Simulation summary

ZrTiSe4 [No. 10], vanadium-for-Zr substitution, 1/4 substitution / rVV10 / ΔE_sub: 2.25 eV